compound  space group  system  functional  distance from Bi to its farthest first-shell neighbor [angstrom]  mean ε_trans [%]
Ba2BiS6Sb  C2/m  +3% uniaxial strain along [100]  DFT-PBE  2.812  -1.046